Computed values

A Ga atom (bonded to 5 O; 3.47 Å from the defect) at an O vacancy (charge +2; the missing O was bonded to 3 In; nearest metals In at 1.9 Å, In at 2.3 Å, In at 2.3 Å, Ga at 3.0 Å and Ga at 3.5 Å) in InGaZnO₄ (amorphous, quench rate = 3 K/ps) was studied in LAK on r²SCAN geometries (remark: such values missed their lab check; a learned potential made the glass), where its quadrupole coupling C_Q of ⁷¹Ga equals 11.7 MHz.
Within LAK on r²SCAN geometries, a Ga atom (bonded to 6 O at 1.88 to 2.15 Å) in In-Ga-O in the amorphous phase (In:Ga at. ratio 1:5) (non-defective cell, melt-quench realization 1) (remark: such values missed their lab check; a learned potential made the glass) is found to have a quadrupole coupling C_Q of ⁷¹Ga of 11.9 MHz.
A Ga atom (bonded to 4 O; 2.82 Å from the defect) at interstitial H (charge -1; as a hydroxyl; nearest metals Ga at 2.4 Å, In at 2.6 Å, In at 2.7 Å, Ga at 2.8 Å and Ga at 2.9 Å) in amorphous In-Ga oxide (In:Ga = 1:1) was studied in r2SCAN (remark: such values missed their lab check; a learned potential made the glass; the structure isn't a minimum in HSE06; metals trap two of the electrons, and in HSE06 such forms are almost never as stable as charge +1; includes a lasting rearrangement of the glass), where its quadrupole coupling C_Q of ⁷¹Ga equals 12.1 MHz and its field-gradient asymmetry η equals 0.73.
Within r2SCAN, a Ga atom (bonded to 4 O; 3.55 Å from the defect) at an O vacancy (charge +2; the missing O was bonded to 1 In and 2 Ga; nearest metals Ga at 1.7 Å, Ga at 2.1 Å, In at 2.8 Å, Zn at 3.0 Å and Ga at 3.4 Å) in amorphous In-Ga-Zn oxide (In:Ga:Zn = 1:4:1) (remark: such values missed their lab check; a learned potential made the glass) is found to have a quadrupole coupling C_Q of ⁷¹Ga of 34.4 MHz and a field-gradient asymmetry η of 0.05.
Within LAK on r²SCAN geometries, a Ga atom (bonded to 4 O; 3.98 Å from the defect) at interstitial H (charge +1; as a hydroxyl; nearest metals Ga at 2.3 Å, Zn at 2.4 Å, Zn at 2.7 Å, Zn at 2.7 Å and Ga at 3.2 Å) in In-Ga-Zn oxide (amorphous, 1:3:2 metal atomic ratio) (remark: such values missed their lab check; a learned potential made the glass) is found to have a quadrupole coupling C_Q of ⁷¹Ga of 31.0 MHz.
Within HSE06 on r²SCAN geometries, a Ga atom (bonded to 5 O; 3.43 Å from the defect) at interstitial H (charge -1; as H on metal; nearest metals Zn at 1.6 Å, In at 2.3 Å, In at 2.6 Å, Ga at 3.4 Å and In at 3.6 Å) in In-Ga-Zn oxide (amorphous, 2:2:1 metal atomic ratio) (remark: such values missed their lab check; a learned potential made the glass; usually not the lowest form at this charge) is found to have a quadrupole coupling C_Q of ⁷¹Ga of 20.7 MHz.
Within r2SCAN, a Ga atom (bonded to 4 O; 3.67 Å from the defect) at interstitial H (charge +1; as a hydroxyl; nearest metals Ga at 2.4 Å, Ga at 2.5 Å, Ga at 2.7 Å, Ga at 3.1 Å and Ga at 3.3 Å) in glassy Ga₂O₃ (remark: such values missed their lab check; a learned potential made the glass; includes a lasting rearrangement of the glass; the sign means little, as η is near 1) is found to have a quadrupole coupling C_Q of ⁷¹Ga of 22.3 MHz and a field-gradient asymmetry η of 0.98.
A Ga atom (bonded to 5 O; 3.52 Å from the defect) at an O vacancy holding one H (charge +1; as H on metal; the missing O was bonded to 3 In and 1 Ga; nearest metals In at 2.0 Å, In at 2.2 Å, In at 2.3 Å, Ga at 2.9 Å and In at 3.7 Å) in In-Ga-O in the amorphous phase (In:Ga at. ratio 3:1) was studied in r2SCAN (remark: such values missed their lab check; a learned potential made the glass), where its quadrupole coupling C_Q of ⁷¹Ga equals 16.4 MHz and its field-gradient asymmetry η equals 0.35.
A Ga atom (bonded to 5 O; 3.97 Å from the defect) at an O vacancy (charge 0; the missing O was bonded to 2 Ga and 2 Zn; nearest metals Ga at 1.5 Å, Ga at 1.7 Å, Zn at 2.5 Å, Zn at 2.6 Å and Ga at 3.3 Å) in Ga-Zn-O in the amorphous phase (Ga:Zn at. ratio 5:1) was studied in LAK on r²SCAN geometries (remark: such values missed their lab check; a learned potential made the glass), where its quadrupole coupling C_Q of ⁷¹Ga equals 10.4 MHz.
Within LAK on r²SCAN geometries, a Ga atom (bonded to 5 O at 1.88 to 2.09 Å) in amorphous In-Ga-Zn oxide (In:Ga:Zn = 3:1:2) (defect-free, quenched sample 1) (remark: such values missed their lab check; a learned potential made the glass) is found to have a quadrupole coupling C_Q of ⁷¹Ga of -18.7 MHz.
A Ga atom (bonded to 4 O at 1.83 to 1.87 Å) in In-Ga-Zn oxide (amorphous, 2:1:1 metal atomic ratio) (non-defective cell, melt-quench realization 5) was studied in r²SCAN with semicore states (remark: such values missed their lab check; a learned potential made the glass), where its quadrupole coupling C_Q of ⁷¹Ga equals 13.4 MHz.
Within r2SCAN, a Ga atom (neighbours O at 1.83, 1.88 and 1.88 Å; H at 1.59 Å; nearest metal Zn at 3.05 Å; 1.59 Å from the defect) at an O vacancy holding one H (charge +1; as H on metal; the missing O was bonded to 2 Ga and 2 Zn; nearest metals Ga at 1.8 Å, Ga at 2.3 Å, Zn at 2.3 Å, Zn at 2.5 Å and Zn at 3.2 Å) in amorphous In-Ga-Zn oxide (In:Ga:Zn = 1:3:6) (remark: such values missed their lab check; a learned potential made the glass) is found to have a quadrupole coupling C_Q of ⁷¹Ga of -11.8 MHz and a field-gradient asymmetry η of 0.69.